First-principles data

- Ca2FeN2 [C2/m]: r2SCAN meta-GGA ΔEf -0.9 eV per atom
- KTl₂LuF₆ [I4/m, tetragonal]: r2SCAN meta-GGA ΔEf -3.1 eV per atom